amorphous InGaZnO4 of low density (5.24 g/cm³), In atom (bonded to 5 O; 3.39 Å from the defect) at an O vacancy holding two H (charge +2; as one H on metal and a hydroxyl; the missing O was bonded to 2 Ga and 2 Zn; nearest metals Ga at 1.8 Å, Ga at 1.9 Å, Zn at 2.6 Å, Zn at 3.4 Å and Zn at 3.6 Å) by LAK on r²SCAN geometries (remark: such values missed their lab check, which had only other elements; a learned potential made the glass; includes a lasting rearrangement of the glass) => ¹¹⁵In quadrupolar coupling constant C_Q -244 MHz